Computed values

Task: estimate the r²SCAN shifted to the HSE06 gap result for Ca3TaAs3O (space group Pnma).
Answer: refractive index at long wavelengths 2.78, electronic permittivity 7.73, refractive index at 589 nm 3.48, birefringence at long wavelengths 0.402, birefringence at 589 nm 0.900 and onset of direct absorption at 1 per μm 2.03 eV